DFT results

GdAg₇HgSn₃Te₄Se₈ (P1, no. 1)
functional: r²SCAN+rVV10
volumetric mass density: 6.30 g cm⁻³
energy relative to competing phases: 90 meV per atom
cohesive energy (E_coh): 3.24 eV/atom

Ca₃TeSe₂ (011̄3) (P3̄m1, no. 164)
functional: r²SCAN+rVV10
surface energy γ: 0.7 J/m^2

MgW6O12 (R-3), (3-1-21) surface
functional: DFT-r2SCAN
surface energy γ: 1.7 J/m^2

pyrochlore Lu₂V₂O₇
functional: DFT-HSE06
calculated minimum direct band gap: 2.47 eV

ZnI₂ (P1, no. 1)
functional: DFT-HSE06
calculated E_g: 3.5 eV
lab value: ZnI2 (I41/acd): band gap 4.75 eV

hollandite TiO₂
functional: DFT-r2SCAN
modulus of elasticity in shear: 42 GPa
elastic modulus (E): 111 GPa
lab value: TiO2 (phase not stated): Young's modulus 293 GPa; TiO2 (rutile, P42/mnm): shear modulus 112.4 GPa (ultrasonic)

Cu6GaGe (P4/mmm), (112) surface
functional: DFT-r2SCAN
surface energy γ: 1.1 J/m^2

ZnAl₂O₄ spinel, bands: hse06, direction: fastest, kelvin: 300, field: 100, length: 50
functional: ensemble Monte Carlo (on r²SCAN's valleys corrected by HSE06)
maximum electron drift velocity: 2.49 10⁷ cm/s
electron drift velocity under an applied field of 100 kV/cm: 1.22 10⁷ cm/s
mean electron velocity over the first 50 nm of travel (E = 100 kV/cm): 1.15 10⁷ cm/s
electron drift mobility in the field direction from Monte Carlo simulation: 290 cm²/Vs